Computed values

r²SCAN run on LiMo6S8 (R-3, #148) finished: density = 5.10 g/cm3, decomposition energy ΔEd (compound minus competing phases) = 27 meV per atom, cohesive energy = 4.82 eV atom⁻¹, density of states at the Fermi energy = 0.52 per eV per atom
GGA-PBEsol run on cubic Laves phase CaPd2 finished: e-ph-limited resistivity at 300 K, minimised over current direction = 18.09 micro-ohm cm, maximum-to-minimum directional resistivity ratio = 1.00, ρph(77 K) from Ziman's resistivity formula = 3.53 micro-ohm cm, phonon-limited (1/ρ)(dρ/dT) at T = 300 K = 0.35 % per K, Drude relaxation time at 300 K = 16.4 fs, plasma frequency (PBEsol) = 4.07 eV
r²SCAN run on BiGaO3 (R3c, #161) finished: hydrostatic piezoelectric coefficient dh = 27.6 pC/N, minimum principal piezoelectric strain coefficient for a field along the polar axis = 5.5 pC/N, maximum shear piezoelectric coefficient = 372.6 pC/N, max. thickness-shear k² = 74.4 %
r2SCAN with independent particles and r2SCAN's gap, where absorption reaches 1 per μm run on BaZnAsH (P4/nmm, #129) finished: optical absorption edge taken at α = 1 μm⁻¹ = 1.92 eV